Simulation summary

r²SCAN run on orthorhombic Pt2RuNbTa2 (space group Pmma) finished: Nb spin moment magnitude (with SOC) = 0.29 μ_B
r2SCAN+rVV10 run on triclinic C11H11N3S2 (space group P-1) finished: average partial charge on carbon by Bader partitioning = 0.23 e, average partial charge on hydrogen by Bader partitioning = 0.06 e, average partial charge on nitrogen by Bader partitioning = -1.28 e, average partial charge on sulfur by Bader partitioning = 0.35 e
r²SCAN run on orthorhombic Ga2GeO5 (space group Cmcm) finished: valence-band separation Ev1 − Ev2 = 0.00 eV
HSE06 run on orthorhombic Al4InTe7 (space group Pmn2_1) finished: calculated direct band gap = 0.61 eV
r2SCAN + SOC run on orthorhombic VK2Cl6 (space group Immm) finished: local orbital moment on V for spin quantisation along the a axis = -0.006 μ_B, orbital moment of V for c-axis magnetisation = -0.031 μ_B
HSE06 run on tetragonal LaBaF5 (space group P4/mmm) finished: calculated energy gap = 8.09 eV
r²SCAN run on tetragonal Pd5Hf3 (space group P4/mmm) finished: enthalpy of formation = -0.80 eV/atom
r2SCAN shifted to the HSE06 gap run on Eu2W3O12 (space group C2/c) finished: nb(589 nm) = 1.99, index of refraction for c-polarized light (589 nm) = 2.03, RI (589 nm, ⊥ bc plane) = 2.06
r²SCAN run on Y2RhZn6 (space group P-3m1) finished: Rh–Zn nearest-neighbor distance = 2.57 Å, Y–Zn nearest-neighbor distance = 3.00 Å
r2SCAN+rVV10 run on Ta2RhS6 (space group C2/m) finished: elastic constant C44 = 37.9 GPa, elastic constant C55 = 18.1 GPa, elastic constant C66 = 12.2 GPa, elastic constant C15 = 4.6 GPa, elastic constant C25 = 4.1 GPa, elastic constant C35 = 21.3 GPa
r²SCAN run on tetragonal GaAuY2 (space group P4/mmm) finished: main component Vzz of the EFG tensor at Y = -0.43 ×10²¹ V/m², EFG asymmetry parameter η at the Y site = 0.00, main component Vzz of the EFG tensor at Ga = -4.07 ×10²¹ V/m², EFG asymmetry parameter η at the Ga site = 0.00, magnitude of e²qQ/h at the Ga site = 16.8 MHz, highest pure quadrupole resonance frequency of gallium = 8.41 MHz
r²SCAN run on Mo2Pt (space group I41/amd) finished: D(EF) = 0.89 per eV per atom